Calculations on O_i in a-InGaZnO4 (quench rate 270 K/ps) (at a site where it rests at charge 0 as a peroxide ion, with O bonded to Zn at 2.00 Å, In at 2.07 Å, Ga at 2.30 Å, and O bonded to Ga at 1.95 Å, In at 2.31 Å, In at 2.56 Å) with HISS (remark: a learned potential made the glass; not checked against measurements, and a related check on crystals missed; a single hole may be bound too weakly; one site in one model; includes a lasting rearrangement of the glass) yield a double acceptor level (−/2−) below Ec of 1.56 eV and a double acceptor level (−/2−) above Ev of 1.95 eV.
Calculations on molecular O2 trapped interstitially in an amorphous In/Ga/Zn oxide, In:Ga:Zn = 1:1:4 (located by a void, where at net charge 0 it sits as triplet molecular O2, one end forming a 2.44 Å Zn–O bond and the other O free of metal bonds) with r2SCAN (remark: a learned potential made the glass; not checked against measurements, and a related check on crystals missed; one site in one model) yield a transition level (0/2−) below Ec of 0.40 eV, an acceptor level (0/−) below Ec of 0.72 eV and a double acceptor level (−/2−) below Ec of 0.09 eV.